DFT results

formula; symmetry; system; functional; result
Nb3VCrN5; R3m; -; r²SCAN; atomic volume 10.1 A^3/atom
In2O3; C2/m; -; PBEsol; directionally averaged hole effective mass (harmonic mean) 1.177 m_e
CuNi2AuIn2; Cmmm; -; r²SCAN; largest Au–ligand distance in the first coordination shell 3.545 Å
Ga3AlPAs3; Pmm2; -1.5% uniaxial deformation along [100]; r²SCAN; atomic volume 21.9 A^3/atom